DFT results

At the PET-OMat-S (machine-learned potential) level, neutral cobalt on the iron site (next to 1 Co and 11 Ni) in Fe3CoNi8 (Cmmm) (24-atom simulation cell, with respect to the elemental phases) shows a ΔEf of 0.41 eV.
At the LDA level, a neutral S vacancy (5-fold site) in K2CaSn2S4 (C2/m) (27-atom cell, from the pure elements) (remark: doubtful: it includes the strain energy of another functional's geometry) shows a ΔEf of 2.90 eV.
According to GGA-PBEsol, a neutral vacancy on the oxygen sublattice (site 1 of 2) in CaHfV2O8 (I-4m2) (36-atom simulation cell, with respect to the elemental phases) (remark: doubtful: the cell isn't fully relaxed) has a ΔEf of 5.67 eV.
At the GGA-PBEsol level, neutral molybdenum on the antimony site in HfMoSb (I4/mmm) (30-atom simulation cell, with respect to the elemental phases) shows a ΔEf of 3.25 eV.
According to GGA-PBEsol, neutral palladium on the sulfur site in braggite PdPt3S4 (32-atom simulation cell, with respect to the elemental phases) has a ΔEf of 2.94 eV.
According to GGA-PBEsol, a neutral vacancy on the tin sublattice (next to 1 Ge, 2 Si and 1 Sn) in Sn5Ge4Si7 (Pm) (32-atom simulation cell, with respect to the elemental phases) has a ΔEf of 0.75 eV.
According to TM, a neutral vacancy on the silver sublattice in Mg6RhAg (I4/mmm) (72-atom simulation cell, with respect to the elemental phases) (remark: doubtful: it includes the strain energy of another functional's geometry) has a ΔEf of 0.52 eV.
According to HSE06, a neutral vacancy on the phosphorus sublattice in Fr2GeP2 (Ibam) (30-atom simulation cell, with respect to the elemental phases) has a ΔEf of 1.83 eV.
According to SevenNet-l3i5+D3(BJ) (machine-learned potential), a neutral vacancy on the oxygen sublattice (site 2 of 6) in La3LuO6 (Pm) (30-atom simulation cell, with respect to the elemental phases) has a ΔEf of 6.73 eV.
At the HSE06 level, neutral zirconium on the tungsten site in ZrWO4 (I41/amd) (24-atom simulation cell, with respect to the elemental phases) (remark: doubtful: it includes the strain energy of another functional's geometry) shows a ΔEf of -6.64 eV.
At the PET-MAD-S 1.6 (machine-learned potential) level, a neutral boron interstitial in Ag6Cu5Al (Amm2) (36-atom simulation cell, with respect to the elemental phases) shows a ΔEf of 1.37 eV.
According to r2SCAN+D4, a neutral vacancy on the silicon sublattice (site 2 of 2) in Cu2Si (P-62m) (in the silicon-rich limit, using a cell of 27 atoms) has a ΔEf of -0.28 eV.
According to r2SCAN+SOC, a neutral vacancy on the carbon sublattice (next to 6 Ta) in Ta3TiC2Sn2 (P3m1) (32-atom simulation cell, with respect to the elemental phases) has a ΔEf of 1.98 eV.
According to vdW-DF3-opt2, a neutral vacancy on the yttrium sublattice in Mg3Y (Pm-3m) (in the yttrium-rich limit, using a cell of 32 atoms) (remark: doubtful: it includes the strain energy of another functional's geometry) has a ΔEf of 1.68 eV.
According to GGA-PBEsol, neutral phosphorus on the indium site (next to 3 P and 1 Sb) in In2GaPSb2 (P3m1) (24-atom simulation cell, with respect to the elemental phases) has a ΔEf of 2.04 eV.
According to LDA, a neutral Hg-on-Sb antisite in Hg2Sb2O7 (Fd-3m) (44-atom cell, from the pure elements) (remark: doubtful: it includes the strain energy of another functional's geometry) has a ΔEf of 6.47 eV.
At the PET-OMAD-S (machine-learned potential) level, a neutral vacancy on the lead sublattice (site 2 of 4) in Pb7SnSe8 (P-1) (32-atom simulation cell, with respect to the elemental phases) shows a ΔEf of 1.35 eV.
At the HSE06 level, a neutral Cs interstitial in CsLaIn2Br6 (R3) (30-atom cell, from the pure elements) (remark: doubtful: it includes the strain energy of another functional's geometry) shows a ΔEf of -0.15 eV.
According to LDA, a neutral vacancy on the germanium sublattice (site 1 of 5) in SnGe9 (I-4m2) (in the germanium-rich limit, using a cell of 30 atoms) has a ΔEf of 2.65 eV.
At the WC level, a neutral vacancy on the scandium sublattice (site 2 of 6) in YSc6GaN8 (Pmm2) (32-atom simulation cell, with respect to the elemental phases) (remark: doubtful: it includes the strain energy of another functional's geometry) shows a ΔEf of 9.62 eV.
According to SCAN, neutral interstitial barium in Ba2BiNbO6 (R3) (30-atom simulation cell, with respect to the elemental phases) (remark: doubtful: it includes the strain energy of another functional's geometry) has a ΔEf of 1.57 eV.
At the r²SCAN level, a neutral boron interstitial in Nb2Cr (I4/mmm) (in the niobium-rich limit, using a cell of 27 atoms) shows a ΔEf of 0.20 eV.
At the MACE-MPA-0 (machine-learned potential) level, a neutral Co vacancy in MgZrCo (Cmcm) (36-atom cell, from the pure elements) shows a ΔEf of 1.00 eV.
At the r²SCAN level, a neutral oxygen interstitial in In6GaN7 (Imm2) (28-atom simulation cell, with respect to the elemental phases) shows a ΔEf of 0.36 eV.
At the r²SCAN level, neutral antimony on the tellurium site (site 2 of 3) in Sc5SbTe5 (P-1) (33-atom simulation cell, with respect to the elemental phases) shows a ΔEf of 0.66 eV.
According to MACE-MPA-0+D3(BJ) (machine-learned potential), neutral titanium on the magnesium site in MgAg2TiSe4 (I-4) (32-atom simulation cell, with respect to the elemental phases) has a ΔEf of 0.73 eV.
At the PET-OMAD-S (machine-learned potential) level, a neutral vacancy on the lanthanum sublattice (12-fold site) in La2Pd5Si2 (P4/mmm) (36-atom simulation cell, with respect to the elemental phases) shows a ΔEf of 3.38 eV.
According to MACE-MPA-0 (machine-learned potential), a neutral vacancy on the tin sublattice (13-fold site) in Nb2Ru3Sn2 (R3m) (28-atom simulation cell, with respect to the elemental phases) has a ΔEf of 2.59 eV.
At the PET-OMat-S (machine-learned potential) level, a neutral vacancy on the iridium sublattice in Y2IrNi (Fm-3m) (32-atom simulation cell, with respect to the elemental phases) shows a ΔEf of 1.95 eV.
According to GGA-PBEsol, a neutral vacancy on the germanium sublattice in wurtzstannite Cu2MnGeS4 (32-atom simulation cell, with respect to the elemental phases) has a ΔEf of 2.21 eV.
At the GGA-PBEsol level, a neutral Sn-on-Sb antisite (site 2 of 3) in Ba2Sn2Sb3 (P-1) (28-atom cell, from the pure elements) shows a ΔEf of 0.13 eV.
According to HSE06, a neutral Ba vacancy (site 2 of 2) in Ba3Ti2PbO9 (Amm2) (30-atom cell, from the pure elements) (remark: doubtful: it includes the strain energy of another functional's geometry) has a ΔEf of 10.44 eV.